First-principles data

When an ordered monolayer of the alcohol C8H18O (R-OH → RO* + ½ H2, R = octyl) on clean RuAl(110) (5.32 × 10¹⁴ molecules/cm², 2 per cell) is calculated with BEEF-vdW on rev-vdW-DF2 geometries (remark: not checked against measurements; r2SCAN+rVV10's magnetism here may be an artefact), the monolayer formation energy per molecule from the uncoated substrate and the vapor (negative values favorable) is -1.05 eV and the work function of the bare surface is 4.91 eV.